[LAK on r2SCAN geometries] low-density a-InGaZnO₄ model with ρ = 5.24 g·cm⁻³, O atom (bonded to 3 In; 2.79 Å from the defect) at an O vacancy holding one H (charge +1; as H on metal; the missing O was bonded to 2 In and 1 Ga; nearest metals In at 2.0 Å, Ga at 2.0 Å, In at 2.1 Å, Ga at 3.0 Å and In at 3.5 Å) (remark: such values missed their lab check; a learned potential made the glass): C_Q(¹⁷O) = 4.27 MHz
[HSE06 on r2SCAN geometries] amorphous In-Ga-Zn oxide (In:Ga:Zn = 1:2:1), O atom (bonded to 2 Ga and 1 Zn; 2.48 Å from the defect) at an O vacancy (charge +2; the missing O was bonded to 3 Ga; nearest metals Ga at 2.0 Å, Ga at 2.1 Å, Ga at 2.2 Å, Zn at 2.7 Å and Zn at 3.1 Å) (remark: such values missed their lab check; a learned potential made the glass): C_Q(¹⁷O) = 5.09 MHz
[HSE06 on r2SCAN geometries] amorphous 1:3:2 indium-gallium-zinc oxide, O atom (bonded to 1 In and 2 Ga; 2.35 Å from the defect) at interstitial H (charge +1; as a hydroxyl; nearest metals Ga at 2.3 Å, Zn at 2.7 Å, In at 2.7 Å, Ga at 2.9 Å and In at 2.9 Å) (remark: such values missed their lab check; a learned potential made the glass): C_Q(¹⁷O) = 5.19 MHz
[HSE06 on r2SCAN geometries] amorphous In-Ga-Zn oxide (In:Ga:Zn = 5:1:6), O atom (bonded to 1 In, 1 Ga and 1 Zn; 3.03 Å from the defect) at interstitial H (charge +1; as a hydroxyl; nearest metals Zn at 2.4 Å, Zn at 2.4 Å, In at 2.5 Å, Zn at 2.8 Å and In at 2.9 Å) (remark: such values missed their lab check; a learned potential made the glass): C_Q(¹⁷O) = 5.11 MHz
[LAK on r2SCAN geometries] amorphous 1:3:6 indium-gallium-zinc oxide, O atom (bonded to 1 In, 1 Ga and 2 Zn; 3.30 Å from the defect) at an O vacancy holding one H (charge -1; as H on metal; the missing O was bonded to 1 Ga and 3 Zn; nearest metals Ga at 1.7 Å, Zn at 2.0 Å, Zn at 2.7 Å, Zn at 3.1 Å and Zn at 3.2 Å) (remark: such values missed their lab check; a learned potential made the glass; it may ionize in a larger cell; metals trap two of the electrons, and in HSE06 such forms are almost never as stable as charge +1): C_Q(¹⁷O) = -2.83 MHz
[r2SCAN meta-GGA] amorphous 2:2:1 indium-gallium-zinc oxide, O atom (bonded to 1 In and 2 Ga; 3.37 Å from the defect) at interstitial H (charge +1; as a hydroxyl; nearest metals Zn at 2.4 Å, In at 2.6 Å, In at 2.7 Å, Zn at 2.8 Å and Ga at 2.9 Å) (remark: such values missed their lab check; a learned potential made the glass): C_Q(¹⁷O) = 5.69 MHz, EFG tensor asymmetry = 0.33
[LAK on r2SCAN geometries] amorphous oxide of In and Ga in the atomic ratio 3:1, O atom (bonded to 4 In; 3.46 Å from the defect) at interstitial H (charge +1; as a hydroxyl; nearest metals In at 2.6 Å, In at 2.6 Å, Ga at 2.8 Å, In at 2.8 Å and In at 3.2 Å) (remark: such values missed their lab check; a learned potential made the glass; includes a lasting rearrangement of the glass): C_Q(¹⁷O) = 1.79 MHz
[r2SCAN meta-GGA] amorphous 5:1:3 indium-gallium-zinc oxide, O atom (bonded to 4 In; 3.73 Å from the defect) at an O vacancy holding one H (charge +1; as H on metal; the missing O was bonded to 2 In, 1 Ga and 1 Zn; nearest metals In at 2.0 Å, In at 2.2 Å, Zn at 2.5 Å, Ga at 2.8 Å and Zn at 3.6 Å) (remark: such values missed their lab check; a learned potential made the glass; the structure isn't a minimum in HSE06; the sign means little, as η is near 1): C_Q(¹⁷O) = -2.42 MHz, EFG tensor asymmetry = 0.94
[r2SCAN meta-GGA] amorphous 1:1:4 indium-gallium-zinc oxide, O atom (neighbours Zn at 2.01 Å (which has 4 O), Zn at 2.02 Å (4 O), Zn at 2.05 Å (4 O), Zn at 2.07 Å (4 O); 1.93 Å from the defect) at an O vacancy (charge +2; the missing O was bonded to 4 Zn; nearest metals Zn at 2.0 Å, Zn at 2.1 Å, Zn at 2.2 Å, Zn at 2.8 Å and Zn at 3.3 Å) (remark: such values missed their lab check; a learned potential made the glass): C_Q(¹⁷O) = 1.19 MHz, EFG tensor asymmetry = 0.57
[HSE06 on r2SCAN geometries] amorphous Ga2O3, O atom (bonded to 3 Ga at 1.85 to 1.92 Å), defect-free, quenched sample 1 (remark: such values missed their lab check; a learned potential made the glass): C_Q(¹⁷O) = 5.21 MHz
[r2SCAN meta-GGA] amorphous 4:1:1 indium-gallium-zinc oxide, O atom (bonded to 2 In and 1 Ga; to 2 In, 1 Ga and 1 Zn without the defect; 2.82 Å from the defect) at an O vacancy (charge +2; the missing O was bonded to 2 In, 1 Ga and 1 Zn; nearest metals Ga at 2.3 Å, In at 2.3 Å, In at 2.5 Å, Zn at 2.7 Å and In at 3.6 Å) (remark: such values missed their lab check; a learned potential made the glass; includes a lasting rearrangement of the glass): C_Q(¹⁷O) = 4.78 MHz, EFG tensor asymmetry = 0.66
[r2SCAN meta-GGA] amorphous oxide of In and Zn in the atomic ratio 1:3, O atom (bonded to 4 Zn at 1.95 to 2.10 Å), defect-free quenched configuration #4 (remark: such values missed their lab check; a learned potential made the glass): C_Q(¹⁷O) = 1.49 MHz, EFG tensor asymmetry = 0.82
[LAK on r2SCAN geometries] amorphous 4:2:3 indium-gallium-zinc oxide, O atom (bonded to 1 In and 2 Ga at 1.84 to 2.20 Å), defect-free quenched configuration #3 (remark: such values missed their lab check; a learned potential made the glass): C_Q(¹⁷O) = 4.67 MHz
[r2SCAN meta-GGA] amorphous oxide of In and Ga in the atomic ratio 1:1, O atom (bonded to 1 In and 2 Ga at 1.83 to 2.13 Å), defect-free quenched configuration #1 (remark: such values missed their lab check; a learned potential made the glass): C_Q(¹⁷O) = 4.38 MHz, EFG tensor asymmetry = 0.08
[HSE06 on r2SCAN geometries] amorphous 2:1:1 indium-gallium-zinc oxide, O atom (bonded to 4 In; 3.08 Å from the defect) at an O vacancy holding two H (charge +2; as one H on metal and a hydroxyl; the missing O was bonded to 3 In and 1 Zn; nearest metals Zn at 1.8 Å, In at 2.1 Å, In at 2.4 Å, In at 2.4 Å and Ga at 3.8 Å) (remark: such values missed their lab check; a learned potential made the glass): C_Q(¹⁷O) = -2.92 MHz
[r2SCAN meta-GGA] amorphous oxide of In and Ga in the atomic ratio 1:2, O atom (bonded to 3 Ga at 1.86 to 1.94 Å), defect-free quenched configuration #2 (remark: such values missed their lab check; a learned potential made the glass): C_Q(¹⁷O) = 5.26 MHz, EFG tensor asymmetry = 0.20